When a vacant O site in alpha-beryllia (spin-polarized, total moment 1 μB at charge state -3 and 0 μB at charge state -4, not the lowest-energy structure but a metastable one at charge state -3) is calculated with r2SCAN (remark: one charge is never the lowest (negative U); the same atoms are lower as another defect; an unsure charge correction; one vibration describes it poorly; such values missed their lab check), the Huang–Rhys S of the final charge state -3 after a vertical transition at the geometry of charge state -4 is 23, the ħω_eff, charge state q = -3, along the -3/-4 configuration coordinate is 75 meV, the Huang–Rhys S of the final charge state -4 after a vertical transition at the geometry of charge state -3 is 19 and the ħω_eff, charge state q = -4, along the -3/-4 configuration coordinate is 61 meV.
When a Ga atom (bonded to 4 O; 3.25 Å from the defect) (the higher in coupling of 2 such) at an O vacancy holding two H (charge 0; as two H on metals; the missing O was bonded to 2 Ga and 1 Zn; nearest metals Ga at 2.0 Å, Zn at 2.0 Å, Ga at 2.3 Å, Ga at 3.2 Å and Ga at 3.2 Å) in amorphous gallium-zinc oxide (2:1 Ga:Zn) is calculated with HSE06 on r2SCAN geometries (remark: such values missed their lab check; a learned potential made the glass), the ⁷¹Ga C_Q is 25.3 MHz.
When Al on Y's site next to a vacancy of O in cubic Y2O3 (Ia-3) (in its lowest form at each charge) is calculated with DD-r2SCAN (remark: not checked against measurements), the relaxation volume ΔV$_{rel}$ of the 0 charge state is -8.3 Å3, the lowest (most negative or least positive) strain derivative of the formation energy among defect orientations, (001) biaxial tension, q = 0 is 42 meV/%, the max. slope of formation energy vs. (001) biaxial tensile strain across orientational variants of the defect, charge 0 is 103 meV/%, the lowest slope of formation energy vs. tensile strain among defect orientations, uniaxial stress along [110], charge 0 is 11 meV/% and the dE_f/dε for uniaxial stress ∥ [110] (ε > 0 in tension, q = 0, max. over orientations) is 61 meV/%.
When a Zn atom (neighbours O at 1.93, 1.95 and 2.02 Å; H at 1.66 Å; nearest metal Zn at 2.92 Å; 1.66 Å from the defect) at an O vacancy holding one H (charge -1; as H on metal; the missing O was bonded to 1 Ga and 2 Zn; nearest metals Zn at 1.4 Å, Ga at 1.6 Å, Zn at 2.3 Å, Zn at 3.2 Å and Zn at 3.3 Å) in amorphous Ga-Zn oxide (Ga:Zn = 1:2) is calculated with r2SCAN ΔSCF (remark: not checked against measurements; a learned potential made the glass; metals trap two of the electrons, and in HSE06 such forms are almost never as stable as charge +1; without the cell's charged background, about 0.2 eV higher per unit of positive charge), the Zn 2p binding energy relative to the average for zinc in the defect-free film is -0.13 eV.
We ran r2SCAN molecular dynamics on one impact of a neutral 25 eV Ar atom on hydroxylated monoclinic HfO2(-111), with 2.3 terminal OH and 2.3 bridging OH per nm², after adding 3.1 HF per nm² (normal incidence, impact line 0.31 Å from a Hf atom 2.1 Å below the top and 1.68 Å from an O atom 1.6 Å below the top, slab at 0 K, at peak force on the projectile) (remark: one trajectory, not a mean) and found that its projectile force F$_{proj}$ is 73.4 eV/Å, its distance between the projectile and the nearest Hf atom is 1.58 Å, its signed depth of the projectile from the uppermost host atom (positive downward) is 0.57 Å and its E$_k$(projectile) is 1.23 eV.
We ran r2SCAN on Be at the In position adjacent to antisite P on the In sublattice in zinc-blende indium(III) phosphide (charge -1, atom: P with 4 P at 2.29 to 2.85 Å, part of the defect) and found that its QTAIM atomic charge of P in the ground state is 0.13 e and its defect-induced change in the Bader charge on phosphorus is 0.95 e.
When the reaction Nb-O + NH3 → Nb-NH2 + H-O of one molecule with one Nb-O bond in amorphous Nb2O5 (at one 3.39 Å bond picked for a low transition state, with the attacked Nb bonded to 5 O, and the leaving O to 2 Nb at angles of 113° and 134° to the bond, with the molecule beside it, before it reacts) is calculated with r2SCAN+rVV10 (remark: a learned potential made the glass; other bonds change too), the d(Nb–O) between the attacked and leaving atoms is 3.37 Å, the interatomic distance from the attacked Nb center to the N of the reacting molecule is 3.48 Å, the interatomic distance between the reacting molecule's N and the migrating H is 1.02 Å and the leaving O–transferred H separation is 2.89 Å.
When interstitial H in cubic scandia (Ia$\bar{3}$) (M$_{tot}$ = 0 μ_B at q = +1, M$_{tot}$ = 1 μ_B at q = 0) is calculated with HISS (remark: one charge is never the lowest (negative U); the carrier changes its orbital on the way; one vibration describes it poorly; from an extrapolated curve; such barriers missed their lab check, and real ones can be far lower), the classical barrier for electron capture at charge state +1 (configuration-coordinate diagram) is 1.00 eV and the non-radiative electron-capture barrier by Marcus theory, starting from charge state +1 is 0.95 eV.
When aluminum substituting for indium near the interface of amorphous Al$_2$O$_3$ on amorphous In$_3$GaZn$_2$O$_8$ (6.6 Å from interface 1 in a-In$_3$GaZn$_2$O$_8$, coordinated by 6 O) is calculated with HSE06 (remark: one site in one model; shallow levels aren't counted), the most stable charge state over the full E$_F$ range of the a-In$_3$GaZn$_2$O$_8$ bandgap is 0.00 e.
We ran DD-r2SCAN on Mg at the Zr position adjacent to Nb at the Zr position in monoclinic zirconium dioxide (P2$_1$/c) (lowest-energy configuration for each charge state) (remark: the supercell may bias an open shell's anisotropy; not checked against measurements) and found that its sensitivity of the defect formation energy to biaxial tensile strain in the (001) plane, charge state -2, electron chemical potential at the VBM is -3 meV/% and its formation energy change per unit tensile strain under [100] uniaxial stress, q = -2, E$_F$ at the valence band maximum is -79 meV/%.
We ran B3LYP-D4/C-PCM on the first intermediate in the aqueous cleavage of the Ge-Ge bond of Ge(GeH3)(OH)2-GeH3 (a cluster model of germanium) by HF (4 further explicit waters, etchant at 1 mol/L, associative path; at this point: adduct) and found that its Ge–Ge(leaving group) distance is 2.441 Å, its new-bond length d(Ge–F) is 2.102 Å and its ∠(new ligand–central atom–leaving group) is 85 deg.
When the (110) surface of tetragonal titania (I4$_1$/amd) (anatase structure, 16.0 Å slab, relaxed in the 1×1 cell, cut between atomic planes 1.34 Å apart, with Ti and O outermost on both sides, for the Ti atom 0.95 Å below the outermost atom) is calculated with r2SCAN (remark: may depend on the slab's thickness; the clean faces are a reconstruction, which may need heat to form), the atomic displacement along the outward surface normal from the bulk-truncated position is 0.26 Å, the in-plane displacement from the bulk position is 1.54 Å, the net Bader charge is 2.28 e and the minimum Ti-O distance is 1.803 Å.
When La at an Ni site in a-Ni$_{50}$Zr$_{50}$ (sample mean, one value per site) is calculated with r2SCAN (remark: not checked against measurements; a learned potential made the glass; some hops differ from the host atom's; only 2 sites gave a value; sites were chosen for an easy hop of the host's atom), the E$_b$(solute–V_Ni), neighbouring pair, positive for attraction is 0.99 eV.
When Zr(C$_2$H$_5$)Br$_3$(ads) → Zr(C$_2$H$_4$)Br$_3$(ads) + H(ads) on Al-terminated D023-ZrAl$_3$(110) is calculated with RPBE//rev-vdW-DF2 (remark: this method puts whole depositions too far uphill), the energy change of the surface reaction, each species adsorbed on its own is 0.04 eV.
We ran optB88-vdW on rev-vdW-DF2 geometries on an ordered monolayer of the sulfonic acid C6H6O3S (R-SO3H → RSO3* + ½ H2, R = phenyl) on clean aluminum (111) surface (remark: this kind of calculation missed its lab check) and found that its most favourable monolayer density in terms of energy per molecule (of 3.63, 4.15 and 4.84) is 4.84 molecules/nm².
When the band of the antisymmetric B-O stretch of OH bonded to B (one mode per cell) at the reacting site before the step B-O-H* + Hf(NMe2)4 → B-O-Hf(NMe2)3* + HNMe2 (earlier: BCl3 binds at O-H and loses Cl as HCl, then H2O replaces the grafted group's Cl with OH, releasing HCl (twice)) on Q³ α-cristobalite SiO$_2$(101) surface (4.9 SiOH nm⁻²) (1.6 nm² surface cell) is calculated with PBEsol (remark: such values missed their lab check in r2SCAN+rVV10), the harmonic frequency is 1349 1/cm.
When a Ga atom (bonded to 4 O; to 5 O without the defect; 2.44 Å from the defect) at an O vacancy (charge +2; the missing O was bonded to 2 Ga and 1 Zn; nearest metals Zn at 2.2 Å, Ga at 2.4 Å, Ga at 2.9 Å, Zn at 3.3 Å and Ga at 3.3 Å) in amorphous Ga-Zn oxide (Ga:Zn = 5:1) is calculated with LAK on r2SCAN geometries (remark: such values missed their lab check; a learned potential made the glass; includes a lasting rearrangement of the glass), the ⁷¹Ga C_Q is 16.1 MHz.
We ran HSE06-D3(BJ)//r2SCAN+rVV10 on the reaction N-ZrCl3* + NH3 + NH3 → N-ZrCl2(NH2)* + NH3·HCl (co-reactant's ligand exchange; following N-H* + ZrCl4 → N-ZrCl3* + HCl; the grafted Zr is bonded to one N and three NH2 of the surface) on β-Si$_3$N$_4$(0001) bearing 6.0 NH$_2$ groups and 6.0 NH groups per nm² (1.50 nm² supercell) (remark: not checked against measurements) and found that its co-adsorption energy of both molecules before reaction, negative if bound is -0.93 eV and its energy of the adsorbed products relative to the separated reactants, before desorption is -0.38 eV.
When an O atom (bonded to 4 Zn; 3.73 Å from the defect) at an O vacancy holding two H (charge +2; as one H on metal and a hydroxyl; the missing O was bonded to 1 Ga and 3 Zn; nearest metals Zn at 1.9 Å, Zn at 2.0 Å, Zn at 2.3 Å, Ga at 3.1 Å and Zn at 3.4 Å) in amorphous In-Ga-Zn oxide (In:Ga:Zn = 2:1:3) is calculated with HSE06 on r2SCAN geometries (remark: such values missed their lab check; a learned potential made the glass), the ¹⁷O C_Q is -1.55 MHz.
We ran PBEsol with spin–orbit coupling + Landauer transport on tin at a Σ3 (112)[1$\bar{1}$0] symmetrical tilt grain boundary in face-centered cubic iridium (substitutional (Ir replaced), solute loading 1.38 atoms per nm²) (remark: the same calculation in r2SCAN missed its lab check on pure metals' clean boundaries; may not be converged) and found that its additional specific resistance due to the solute is 0.053 fΩ m², its specific resistance is 0.655 fΩ m², its mean probability of electron backscattering at the interface is 55.4 % and its specific Landauer conductance (per unit area) is 0.8467 ×10¹⁵ S/m².
We ran HSE06 ΔSCF on r2SCAN+rVV10 geometries on a surface Zn atom (bonded to 3 O, and to Cl of the adsorbate; level with the adsorbate-free surface's top heavy atom) beside intact adsorbed MoO2Cl2 on unfunctionalized (10$\bar{1}$0) face of ZnO in the wurtzite structure (at a coverage of 0.75/nm²) (remark: its lab check passed, but had no case like this; partly dissociated, with a bond stretched by over 18%; at best metastable, as a reacted form is lower) and found that its XPS chemical shift of Zn 2p3/2 from the substrate component is 0.98 eV.
When Hf at the In position adjacent to Mg at the In position in bixbyite indium(III) oxide (charge +1, spin 1/2, on the In site with 6 O at a mean 2.18 Å and the In site with 6 O at a mean 2.19 Å, about C1 symmetry, nucleus: O with 1 Mg at 2.18 Å and 2 In at 2.19 to 2.29 Å, with the most spin) is calculated with r2SCAN on HSE06 geometries, the ¹⁷O quadrupolar coupling constant C$_Q$ is -11.3 MHz and the Voronoi spin population of the atom is 0.661 electrons.
When CH4 adsorbed on Si-terminated MnP-type RhSi(011) (axes b < a < c) precovered with 8.8 CH3 per nm² (supercell area of 1.58 nm²) is calculated with rev-vdW-DF2 (remark: the layer rearranges into a lower form than its reference; the search may have missed a lower arrangement of the layer), the d_C–H of the adsorbed species is 1.10 Å.
We ran PBE0-D3(BJ)//ωB97X-D3(BJ) on the gas-phase dissociative electron attachment e⁻ + AsH(NEt2)2 → AsH(NEt2)⁻ + NEt2 (remark: not checked against measurements) and found that its minimum energy thermochemically required for the reaction at 0 K is 1.22 eV.
We ran transition-state theory on RPBE with r2SCAN+rVV10's prefactor on Ni/Au(100), single adatom at a close-packed step (remark: the same calculation in r2SCAN+rVV10 missed its lab check on barriers; the prefactor is assumed, and may be tenfold off) and found that its interlayer mass-transport rate per path, exchange mechanism, downward, at 25 °C is 3.9e+10 s⁻¹ and its interlayer mass-transport rate per path, exchange mechanism, downward, at 100 °C is 1e+11 s⁻¹.
We ran ωB97M(2) with measured sublimation enthalpies on the reaction Cu(hfac)2(g) + 21/8 O2(g) → Cu(s) + 5/2 CF4(g) + 7/4 CO2(g) + 23/4 CO(g) + 2 HF(g) (hfac: hexafluoroacetylacetonate) (remark: the same calculation in ωB97M-V missed its lab check) and found that its Δ$_r$H(298 K) is -10.90 eV.
We ran rev-vdW-DF2 on the reaction Ti(CH3)Cl3* → TiCl3* + CH3* on Si-terminated C54-TiSi2(111) precovered with 8.8 CH3 per nm² (1.36 nm² cell) (remark: this method missed its lab check on clean surfaces' barriers; the surface itself rearranges; the layer rearranges into a higher form than its reference, and a lower one may exist; may include a further rebuilding of the surface; only an estimate, as no saddle converged) and found that its energy of the activated complex relative to the reactant in the gas phase is 1.92 eV.
When a C atom (in C3H9Si; bonded to 3 H and Si; one of 3 alike) of the adsorbed product of the step SiMe3(NMe2) → SiMe3* + NMe2* on clean (110) surface of InAs (at a coverage of 0.64/nm²) is calculated with r2SCAN ΔSCF on r2SCAN+rVV10 geometries (remark: its lab check passed, but had no case like this; the product may have lower forms), the E$_B$(C 1s) (adsorbate-free surface E$_{vac}$ = 0, calibrated to one experimental line) is 288.79 eV.
We ran DD-r2SCAN on C at the As position adjacent to a vacant As site in zinc-blende gallium(III) arsenide (F$\bar{4}$3m) (M$_{tot}$ = 1 μ_B at q = -1, M$_{tot}$ = 0 μ_B at q = -2) (remark: one charge is never the lowest (negative U); the pair isn't bound at some charges; such values missed their lab check) and found that its vertical photoionisation energy for electron release from charge state -2 is 0.88 eV and its vertical luminescence energy for valence-band hole capture, initial defect charge -2 is 0.47 eV.
We ran r2SCAN on brittle cleavage parallel to the (111) crystallographic plane of cubic zirconium mononitride (Fm$\bar{3}$m) (remark: this method missed its lab check; r2SCAN probably overstates the clean faces' magnetism; leaves out plastic flow and lattice trapping) and found that its Griffith fracture toughness K_Ic is 1.44 MPa m^0.5.
We ran optB88-vdW//rev-vdW-DF2 on the molybdenum film growth reaction Mo(C$_6$H$_6$)$_2$(g) + 12 O$_2$(g) → Mo(s) + 12 CO$_2$(g) + 6 H$_2$(g) (remark: this method missed its lab check, putting depositions too far uphill) and found that its E$_{elec}$(products) − E$_{elec}$(reactants) is -48.91 eV, its free energy change of the reaction at 200 °C, 1 bar of each gas is -52.28 eV, its free energy change of the reaction at 300 °C, 1 bar of each gas is -52.84 eV and its free energy change of the reaction at 400 °C, 1 bar of each gas is -53.43 eV.
When Hf at the Al position adjacent to a native O interstitial in α-aluminum oxide (charge 0, spin 1/2, about C1 symmetry, nucleus: Al with 6 O at 1.84 to 2.00 Å, 1.84 Å from the atom with the most spin) is calculated with HSE06 (remark: this charge is never the stable one; the isotropic part lacks core polarization), the ²⁷Al principal hyperfine constant A$_{ii}$ (smallest in magnitude) is -13.8 MHz, the intermediate-magnitude principal value of the ²⁷Al hyperfine tensor is -16.8 MHz and the ²⁷Al principal hyperfine constant A$_{ii}$ (largest in magnitude) is -16.8 MHz.